Computed values

* amorphous InGaZnO4 quenched at 3 K/ps, O atom (bonded to 1 In, 1 Ga and 2 Zn; 3.04 Å from the defect) at an O vacancy (charge +2; the missing O was bonded to 2 In, 1 Ga and 1 Zn; nearest metals In at 2.4 Å, In at 2.5 Å, Zn at 2.5 Å, Ga at 2.9 Å and Ga at 3.4 Å): HSE06 on r2SCAN geometries (remark: such values missed their lab check; a learned potential made the glass) ¹⁷O C_Q 4.26 MHz